First-principles data

r²SCAN+rVV10//rev-vdW-DF2 run on the reaction CHCCHCHCCH2C* + O* → CCH2CCHCHCC* + OH* on Ir(100) (remark: the same calculation in rev-vdW-DF2 missed its lab check) finished: transition-state energy relative to the separately adsorbed reactants = 1.44 eV